Computed values

r2SCAN predicts that an O atom (bonded to 1 Ga and 2 Zn; 3.14 Å from the defect) at interstitial H (charge +1; as a hydroxyl; nearest metals Zn at 2.5 Å, In at 2.6 Å, Zn at 2.6 Å, Ga at 2.7 Å and Zn at 2.9 Å) in low-density non-crystalline InGaZnO₄ (mass density 5.53 g/cm³) (remark: not checked against measurements; a learned potential made the glass; the structure isn't a minimum in HSE06; includes a lasting rearrangement of the glass; without the cell's charged background, about 0.2 eV higher per unit of positive charge; with the core hole its sign may differ) has an O 1s XPS binding energy shift (initial-state approximation) referenced to the mean of all O sites in the defect-free film of 0.02 eV and an O 1s binding energy shift without final-state effects, relative to the same atom in the absence of the defect of 0.20 eV.